Computed values

According to DFT-PBEsol, a (11-20)-oriented surface of In2GaSb3 (No. 156) (4.5 Å thick layer) has an E_surf of 0.4 J/m^2.
According to rev-vdW-DF2, a (001)-oriented surface of Ca2Sn (No. 62) (4.8 Å thick layer) (remark: doubtful: it includes the strain energy of another functional's geometry) has an E_surf of 0.9 J/m^2.
According to SevenNet-l3i5 (machine-learned potential), a (11-20)-oriented surface of RhCo (No. 187) (7.9 Å thick layer) has an E_surf of 2.0 J/m^2.
According to r2SCAN+D4, the (001) surface of BaCeO3 (Pnma) (12.4 Å film) (remark: doubtful: it includes the strain energy of another functional's geometry) has an E_surf of 1.0 J/m^2.